MnNi4 [I4/m] / MEAM (force field) (remark: without LO-TO splitting) / highest phonon wavenumber at q = 0 (without LO–TO splitting): 276 cm-1
Hf2 Pt1 W1 [P4/mmm] / PBEsol / softest optical mode frequency at q = 0 (negative if unstable): 96.02 cm-1
Au3Cu3P2S8 [P1] / r2SCAN / V/N: 19.8 Å3/atom
Sc2AuS [Cmcm], on the lattice of Sc2CuS / r2SCAN / average nearest-neighbor distance: 2.551 Å / average Au-site bond length (9 nearest neighbors): 2.816 Å
H2 Mn2 O3 [P3̄m1] / MS-B86bl (remark: not the ground state; doubtful: it includes the strain energy of another functional's geometry) / E_form: -1.15 eV per atom
eriochalcite (H₄CuO₂Cl₂), external pressure of 2.5 GPa / TASK / net spin moment: 0.11 μ_B/atom
Al1 Co4 U1 [F4̄3m] / PBEsol / E_form: -0.24 eV per atom
SiF₄ (tetrafluorosilane) [C2/c], (001) biaxial strain, ε = +2% / r²SCAN+D3(BJ) (remark: doubtful) / hole conductivity effective mass (directional harmonic mean): 7.105 m_0